Simulation summary

Calculations on Hf4TiN4 [I4/m, no. 87] with r²SCAN (remark: the magnetic order is undecided) yield a maximum atomic magnetic moment μ_max of 0.22 μB, a volume magnetization μ0M of 0.05 T, an absolute spin polarisation at the Fermi level of 14 % and an energetic preference for ferromagnetism over the lowest-lying alternative ordering of -2 meV per magnetic atom.
With r²SCAN+U+rVV10, we obtain for Ba3Ni6V2O8(AsO4)4 [P1, no. 1] a maximum atomic magnetic moment μ_max of 1.70 μB, a volume magnetization μ0M of 0.00 T and an energetic preference for ferromagnetism over the lowest-lying alternative ordering of -5 meV per magnetic atom.
With r²SCAN, we obtain for YScAl [P63/mmc, no. 194] (remark: the magnetic order is undecided) a maximum atomic magnetic moment μ_max of 0.18 μB, a volume magnetization μ0M of 0.10 T, an absolute spin polarisation at the Fermi level of 40 % and an energetic preference for ferromagnetism over the lowest-lying alternative ordering of 1 meV per magnetic atom.
Calculations on Na3Ge3Mo2O12 [Ia-3d, no. 230] with r²SCAN yield a maximum atomic magnetic moment μ_max of 0.84 μB, a volume magnetization μ0M of 0.15 T, an absolute spin polarisation at the Fermi level of 100 % and an energetic preference for ferromagnetism over the lowest-lying alternative ordering of 5 meV per magnetic atom.
Calculations on CaNiPd3O8 [R-3m, no. 166] with r²SCAN yield a maximum atomic magnetic moment μ_max of 1.67 μB, a volume magnetization μ0M of 0.00 T and an energetic preference for ferromagnetism over the lowest-lying alternative ordering of -3 meV per magnetic atom.
With r²SCAN, we obtain for Mn7AuN2 [P4/mmm, no. 123] a maximum atomic magnetic moment μ_max of 4.22 μB, a volume magnetization μ0M of 1.54 T, an absolute spin polarisation at the Fermi level of 19 % and an energetic preference for ferromagnetism over the lowest-lying alternative ordering of -129 meV per magnetic atom.
Calculations on Pr2Zn [I4/mmm] with r²SCAN (remark: 4f moments left out) yield a maximum atomic magnetic moment μ_max of 0.17 μB, a volume magnetization μ0M of 0.10 T and an absolute spin polarisation at the Fermi level of 16 %.
Calculations on A-site-ordered perovskite SmCu3Mn4O12 with r²SCAN (remark: 4f moments left out) yield a maximum atomic magnetic moment μ_max of 2.72 μB, a volume magnetization μ0M of 0.61 T, an absolute spin polarisation at the Fermi level of 100 % and an energetic preference for ferromagnetism over the lowest-lying alternative ordering of -81 meV per magnetic atom.
With r²SCAN, we obtain for ZrTaBe4 [F-43m] (remark: the magnetic order is undecided) a maximum atomic magnetic moment μ_max of 0.66 μB, a volume magnetization μ0M of 0.00 T, an absolute spin polarisation at the Fermi level of 0.00 % and an energetic preference for ferromagnetism over the lowest-lying alternative ordering of -3 meV per magnetic atom.
With r²SCAN+U, we obtain for BiSc7Cr8Te8O48 [P-1] a maximum atomic magnetic moment μ_max of 2.41 μB, a volume magnetization μ0M of 0.00 T and an energetic preference for ferromagnetism over the lowest-lying alternative ordering of -6 meV per magnetic atom.
Calculations on NiGa15Si16O48 [P31m] with r²SCAN (remark: the magnetic order is undecided) yield a maximum atomic magnetic moment μ_max of 1.71 μB, a volume magnetization μ0M of 0.04 T and an energetic preference for ferromagnetism over the lowest-lying alternative ordering of 0.0 meV per magnetic atom.
Calculations on RbO3 [P21] with r²SCAN (remark: the magnetic order is undecided) yield a maximum atomic magnetic moment μ_max of 0.30 μB, a volume magnetization μ0M of 0.17 T and an energetic preference for ferromagnetism over the lowest-lying alternative ordering of -1 meV per magnetic atom.